Al7BN8 (Cm), Re on Al's site, an ordered alloy, on the 4b site with 4 N neighbours at a mean 1.90 Å | r²SCAN (remark: the spin is unsure) | m_loc(Re), q = +2, PAW-sphere projection: 1.49 μB | m_loc(Re), q = +1, PAW-sphere projection: 0.80 μB | m_loc(Re), q = -1, PAW-sphere projection: 2.12 μB
wurtzite BeO, substitutional rhenium impurity at the beryllium site (Re_Be) | r²SCAN (remark: the spin is unsure) | m_loc(Re), q = 0, PAW-sphere projection: 0.75 μB | m_loc(Re), q = -1, PAW-sphere projection: 1.44 μB | m_loc(Re), q = -3, PAW-sphere projection: 1.38 μB | m_loc(Re), q = -4, PAW-sphere projection: 0.70 μB